DFT results

formula & space group & case & method & remark & result \\
\hline
Ga2AlPAs2 & Imm2 & - & PBEsol & - & electron effective mass 0.09 m₀ \\
CaO₆SeZn₂ & R3, No. 146 & - & PBEsol & without LO-TO splitting & highest Γ-point phonon frequency 698 cm⁻¹ \\
AuLiCuPSe4 & I-4 & +0.5% uniaxial strain along [001] & r²SCAN+SOC & - & atomic volume 22 Å³/atom \\
As₂Ir₂Zr & I4/mmm, No. 139 & - & TPSS & - & calculated energy gap 0.0 eV \\